First-principles data

formula	space group	system	method	remark	work function φ [eV]
Sn3TaS6Se2	Pm	free-standing 2D crystal, 1L	HSE06+D3(BJ)	doubtful	5.39